HSE gives the CdSnZn$_{2}$Te$_{4}$ (100) surface (C2/m, no. 12) (20.5 Å slab) a computed band gap of 0.00 eV.
r²SCAN+D3(BJ) predicts that HfTeHBr (R3m) has a computed band gap of 1.79 eV.